Computed values

- LaCrAl4 [Pmma]: DFT-r2SCAN maximum ρλ over the transport axes 38.5 ×10⁻¹⁶ Ω m², degree of spin polarization of the current -11 %
- Ru2Zn3 [P4_132]: DFT-r2SCAN Ru–Ru nearest-neighbor distance 2.44 Å, Zn–Zn nearest-neighbor distance 2.68 Å
- Mg2CoZn3 [R-3m]: DFT-r2SCAN rigidity modulus 58.2 GPa, elastic modulus (E) 141 GPa, Poisson ratio 0.21, mass per unit volume 5.55 g/cm³, B 80.0 GPa, universal elastic anisotropy index 0.22
- Ag2PbSnF8 [P2/m]: DFT-r2SCAN volume per atom 15 Å³/atom
- Li2Ga2GeS6 [Fdd2]: DFT-r2SCAN unsigned quadrupole coupling constant (QCC) of Ga 13.8 MHz, highest ν_NQR(Ga) 7.85 MHz, EFG Vzz (Ge) -2.77 ×10²¹ V/m², (Vxx − Vyy)/Vzz at the Ge site 0.12, unsigned quadrupole coupling constant (QCC) of Ge 13.1 MHz, highest ν_NQR(Ge) 2.18 MHz
- Hf2AsN [R3m]: DFT-r2SCAN Fermi-level density of states 0.068 per eV per atom
- hexagonal Mg2Ni [P6_222]: DFT-r2SCAN interband ε2 at 3 eV 13, interband ε2 at 5 eV 2.9
- Ti8ZnC4 [C2/m]: DFT-r2SCAN interband ε2 at 3 eV 14, interband ε2 at 5 eV 9.6
- C24H23NO5S [P1]: r2SCAN+rVV10 volume per atom 9 Å³/atom
- ScNi3Ge2 [P6/mmm]: DFT-r2SCAN volume magnetization μ0M 0.13 T, Fermi-level spin polarization 10 %
- Fr3PaSe4 [Cmmm]: r2SCAN+rVV10 energy above hull (E_hull) 0.0 meV/atom, mass per unit volume 6.24 g/cm³, formation energy E_f calculated with spin–orbit coupling (SOC) -1.489 eV/atom
- MgPd6Zn [P4/mmm]: DFT-r2SCAN B0 156 GPa